Calculated properties

According to DFT-HSE06, CdZn₃Be₂Se₂Te₄ (C2, monoclinic) (+1% strain applied along the [100] axis) has a computed energy band gap of 2.15 eV.
According to DFT-r2SCAN, MgZnO2 (I41/amd) (on the lattice of MgNiO2) has a lowest optical-branch frequency at the BZ center (negative for an imaginary mode) of 169.8 cm^-1.
At the mBEEF level, TaHfB₄ (P6/mmm, hexagonal) shows an E_form of -0.82 eV/atom.
At the DFT-r2SCAN level, CuMoZr₂ (P4/mmm, tetragonal) (cell parameters taken from Zr₂MoAu) (remark: doubtful; without LO-TO splitting) shows a maximum zone-center phonon frequency (no LO-TO splitting) of 208 cm^-1.